Simulation summary

Within r2SCAN, Li6CaSn2Bi in Immm is found to have a contrast of the reflectance between polarisations at 633 nm of 12 points and a redness a* less yellowness b* of 45.
Within r2SCAN+rVV10, Al5Zr4C7 in P63/mmc, No. 194 is found to have a contrast of the reflectance between polarisations at 633 nm of 20 points.
Within r2SCAN+rVV10, AgPdCaLiSb2 in R3m, No. 160 is found to have a contrast of the reflectance between polarisations at 633 nm of 19 points and a redness a* less yellowness b* of 60.
Within r2SCAN, Hf2YSrN4 in Imma, No. 74 is found to have a contrast of the reflectance between polarisations at 633 nm of 3 points, a mean ε2 of the transitions between bands from 800 to 2500 nm of 0.6, a mean absorption of a small sphere in water from 700 to 1350 nm of 32.7 μm² per μm³ and a mean absorption of a small sphere in water from 400 to 700 nm of 5.2 μm² per μm³.